First-principles data

alpha-lead(II) oxide, two-dimensional crystal, 2 monolayers by rev-vdW-DF2 => cleavage energy 0.3 J/m2
rhombohedral BiSbSTe2 (space group R3m), two-dimensional crystal, 2 monolayers by PBE+D3(BJ) => cleavage energy 0.5 J/m2
monoclinic ZrSnS4 (space group P2/m), two-dimensional crystal, thickness 1 layer by optB88-vdW => cleavage energy 0.4 J/m2
CdI2-type magnesium iodide, two-dimensional crystal, 2 monolayers by r2SCAN+D3(BJ) => cleavage energy 0.2 J/m2
monoclinic ordered MoS1.5Se0.5 (space group Pm), two-dimensional crystal, 4 monolayers by PET-OMat-S+D3(BJ) (machine-learned potential) => cleavage energy 0.5 J/m2
monoclinic CaCdBr4 (space group C2/m), two-dimensional crystal, 2 monolayers by CHGNet 0.3.0+D3(BJ) (machine-learned potential) => cleavage energy 0.2 J/m2
Ti2N2ClBr (space group Pmm2), sheet, 2 layers by LDA => cleavage energy 0.2 J/m2
monoclinic ordered WSe1.5S0.5 (space group Cm), two-dimensional crystal, thickness 1 layer by PBE+D3(BJ) => cleavage energy 0.6 J/m2
rhombohedral ordered InSe0.5S0.5 (space group R3m), two-dimensional crystal, thickness 1 layer by PBE+D3(BJ) => cleavage energy 0.3 J/m2
rhombohedral WSSe (space group R3m), two-dimensional crystal, thickness 1 layer by LDA => cleavage energy 0.2 J/m2
2H graphite (carbon), two-dimensional crystal, thickness 1 layer by r2SCAN+rVV10 => cleavage energy 0.4 J/m2
rhombohedral InSbSe3 (space group R3m), two-dimensional crystal, thickness 1 layer by r2SCAN+D4 => cleavage energy 0.3 J/m2